Fe$_{2}$Si (No. 164) by r2SCAN+DMFT at 600 K with a fixed double counting, paramagnetic, with an assumed rate for phonons → dc resistivity ρ at T = 600 K (DMFT) 197 micro-ohm cm, S (DMFT, 600 K) -24.4 μV K⁻¹
SrCu$_{3}$Mn$_{4}$O$_{12}$ (No. 204) by r2SCAN+U → ΔH$_{f}$ -1.7 eV atom⁻¹
Mn3Fe2Si3 (P63/mcm) by r2SCAN meta-GGA → ΔH$_{f}$ -0.4 eV atom⁻¹
wurtzite LaN (P63mc) by r2SCAN+rVV10 → theoretical density 5.86 g cm⁻³, decomposition energy ΔE$_{d}$ (compound minus competing phases) 56 meV/atom, cohesion energy 6.05 eV atom⁻¹; vs measured: LaN (Fm-3m): density 6.9 g/cm³ (X-ray density), cohesive energy 1205 kJ/mol, or 6.244 eV per atom (heats of formation)
BaHf$_{15}$O$_{31}$ (No. 1) by PBE0 → theoretical density 9.70 g cm⁻³, decomposition energy ΔE$_{d}$ (compound minus competing phases) 90 meV/atom
ScSbSe$_{3}$ (No. 62) by HSE06+D3 → total magnetic moment per atom 0.0 μ_B/atom
BaZn(BO$_{3}$)F (No. 174), carriers: both by HSE06 hybrid DFT → HSE06 hole complexity factor 1.5, assured hole complexity factor calculated with the HSE06 hybrid functional 1.5, minimum same-k energy spacing between the topmost valence band and the next near the valence band maximum in HSE06 0.61 eV
ZrS (P4/nmm) by r2SCAN meta-GGA → ΔH$_{f}$ -1.7 eV atom⁻¹
Cd2TeS (R3m) by phonons at Γ and the response to a field (r2SCAN+rVV10) → relative permittivity ε$_{r}$ (static, AMSET input) 10.5, effective polar-optical-phonon (POP) energy 28 meV
CaF2-type UN$_{2}$ by r2SCAN meta-GGA → calculated E$_{gap}$ 0.8 eV
Bi2OS2 (P4/nmm), temperature: 900, bands: hse06, carriers: holes, doping: 19 by phonons at Γ and the response to a field (r2SCAN+rVV10) → relative permittivity ε$_{r}$ (static, AMSET input) 136.0, effective polar-optical-phonon (POP) energy 31 meV
CuCdAuSiTe$_{4}$(103) surface (No. 82) by r2SCAN+rVV10 → γ$_{surf}$ 0.4 J/m2
majindeite (Mg$_{2}$Mo$_{3}$O$_{8}$) by r2SCAN+U → lattice thermal conductivity along the a axis at room temperature from the Boltzmann transport equation with r2SCAN+U 22.81 W/(m K), κ$_{lat}$,b (300 K, BTE, r²SCAN+U) 22.81 W/(m K), phonon thermal conductivity in the c direction at room temperature from the BTE with r2SCAN+U force constants 12.02 W/(m K), maximum directional κ$_{L}$ at room temperature from the r2SCAN+U phonon Boltzmann transport equation 22.81 W/(m K), phonon mean free path at 50% cumulative lattice thermal conductivity at room temperature (BTE, r2SCAN+U) 77.7 nm, κ$_{l}$,avg (300 K, isotopically pure, BTE, r²SCAN+U) 20.28 W/(m K)
HgBe$_{2}$Se$_{3}$ (No. 9) by HSE06 hybrid DFT → total magnetic moment per atom 0.0 μ_B/atom
MnV$_{2}$O$_{5}$(023) surface (No. 63) by r2SCAN meta-GGA → γ$_{surf}$ 0.8 J/m2
Y$_{2}$CuGe$_{3}$(102) surface (No. 69) by r2SCAN+rVV10 → γ$_{surf}$ 1.2 J/m2
AgCd$_{2}$GaS$_{4}$(010) surface (No. 8) by r2SCAN meta-GGA → γ$_{surf}$ 0.3 J/m2
wurtzite CdS (No. 186), temperature: 300 by DFT (PBEsol) → lattice thermal conductivity κ$_{l}$ parallel to c at room temperature from Boltzmann transport calculations with the PBEsol functional 13.34 W/(m K); vs measured: thermal conductivity 20 W/(m K) (along c, 300 K)
BaNiO3 (Pm-3m) by r2SCAN meta-GGA → reflectance difference between polarizations at 555 nm 0 points
LiZn2GaS4 (I-42m) by strained cells' stresses (r2SCAN) → P-wave modulus (AMSET input) 106 GPa
TmTaO$_{4}$ (No. 13) by r2SCAN+rVV10 → bulk modulus B 170 GPa
Sr$_{3}$SiO$_{5}$ (No. 186) by HSE06 hybrid DFT → calculated smallest direct band-gap energy E$_{g}$,dir 4.21 eV
TaMoN (No. 129) by r2SCAN meta-GGA → modulus of elasticity in shear 184 GPa, elastic modulus (E) 465 GPa
Heusler Ni2HfAl (Fm-3m) by the Boltzmann equation for a metal (on r2SCAN's electron-phonon coupling, with PBEsol's spin-orbit correction) → conduction-electron mean free path at room temperature calculated with r2SCAN plus any correction for spin-orbit interaction 3.1 nm, intrinsic (phonon-limited) resistivity ρ at room temperature 37.50 micro-ohm cm, r2SCAN resistivity of a square wire of width 8 nm at room temperature, including any spin-orbit correction 43.5 micro-ohm cm, Drude momentum relaxation time of electrons at room temperature in r2SCAN, with any spin-orbit coupling correction included 6.1 fs, r2SCAN electrical resistivity anisotropy ratio (max/min, including any SOC correction) 1.00, phonon-limited resistivity at room temperature along the most conductive direction (r2SCAN, with any spin-orbit correction) 37.50 micro-ohm cm
LaMgNi$_{2}$Ge$_{2}$ (No. 164) by r2SCAN meta-GGA → ρ$_{ph}$(300 K) along the most conductive axis 38.64 micro-ohm cm
AlSiCN (No. 156) by a calculation of effective masses (r2SCAN on HSE06's structure, without spin-orbit coupling) → energy separation to the next band at the valence band maximum 0.00 eV
Sr$_{5}$Ta$_{2}$O$_{10}$ (No. 4) by r2SCANh → average volume per atom 15 Å^3/atom
MgZn$_{2}$N$_{2}$ (No. 164) by rev-vdW-DF2 → total magnetic moment per atom 0.0 μ_B/atom
In$_{3}$PTe$_{3}$ (No. 160) by r2SCAN+rVV10 → total magnetic moment per atom 0.0 μ_B/atom
Na2Er2B2SeO10 (P21/c), (010) surface by r2SCAN meta-GGA (remark: 4f levels left out) → ionisation energy 5.6 eV
Cu$_{2}$ZnBr$_{4}$ (No. 111) by HSE06 hybrid DFT → calculated E$_{gap}$ 2.8 eV
scheelite-type ScVO4 (I41/a) by Boltzmann equation in r2SCAN → coherence fraction κ$_{C}$/(κ$_{P}$ + κ$_{C}$) at room temperature from r2SCAN BTE calculations 12.68 %, anisotropy factor κ$_{lat}$(max)/κ$_{lat}$(min) at room temperature from the BTE with the r2SCAN meta-GGA 1.46, 300 K lattice thermal conductivity (LTC) in the lowest-κ direction from r2SCAN Boltzmann transport calculations 4.17 W/(m K), r2SCAN BTE mode-averaged phonon linewidth normalized by frequency at room temperature 2.52 %, κ$_{l}$,avg (300 K, phonon BTE, r2SCAN) 5.46 W/(m K), mean phonon thermal conductivity κ$_{ph}$ at room temperature and 20 nm grain size calculated with the r2SCAN functional 3.75 W/(m K)